compound	symmetry	method	remark	mixing enthalpy with respect to Fm-3m Ba2SnTiO6 and Fm-3m Sr2SnTiO6 [meV/atom]
BaSrSnTiO6	F-43m, No. 216	PBE	doubtful: the cell and its end members may not have kept one structure	4.552